| compound | symmetry | case | theory | remark | result |
|---|---|---|---|---|---|
| tetragonal Ba₂MgSr | No. 123 | Ca_Mg defect, 1 in 8 | HSE03 | - | density of states within about 0.4 eV of the Fermi level 1.151 states/eV per atom |
| monoclinic Ca₂Ge₃O₈ (110) surface | No. 12 | 15.4 Å film | LDA | doubtful: it includes the strain energy of another functional's geometry | surface energy 1.4 J/m2 |
| trigonal MoNbTi (112̄0) surface | No. 156 | 11.2 Å film | rVV10 | doubtful: it includes the strain energy of another functional's geometry | surface energy 2.4 J/m2 |
| cubic NbVW₂ | No. 216 | neutral Nb_W defect (next to 4 V and 4 W), 32-atom cell | TM | - | density of states within about 0.4 eV of the Fermi level 0.929 states/eV per atom |
| rhombohedral CaSeTeY | No. 160 | - | PET-OMAD-S (machine-learned potential) | - | volume 26 Å³/atom |
| D88 Si₃Ti₅ | - | Ag_Ti defect (8-fold site), 1 in 30 | PBEsol | - | density of states within about 0.4 eV of the Fermi level 0.720 states/eV per atom |
| hexagonal AuCu₃ | No. 194 | neutral V_Au defect, 24-atom cell, Au-rich | PBEsol+D3(BJ) | doubtful: it includes the strain energy of another functional's geometry | defect formation energy 2.4 eV |
| tetragonal MnNSiY | No. 129 | - | PBEsol | without LO-TO splitting | top optical phonon 811 cm-1 |
| rocksalt CZr | No. 225 | Sc_Zr defect, 1 in 16 | r²SCAN | - | substitution energy 1.0 eV |
| rhombohedral F₆OsZn | No. 148 | - | r²SCAN+D3(BJ)-ATM | doubtful: the run may have ended in a false, metastable or unconverged electronic or spin state | density of states within about 0.4 eV of the Fermi level 0.368 states/eV per atom; spin polarisation near the Fermi level -100 %; largest spin moment on one atom 1.203 μB |
| Au5CuBi | P4/mmm | Ni substituting for Cu, 1 in 4 | HSE06 | - | substitution energy 0.7 eV |
| PdP3 | Im-3 | B substituting for P, 1 in 24 | HSE06 | - | substitution energy 1.1 eV |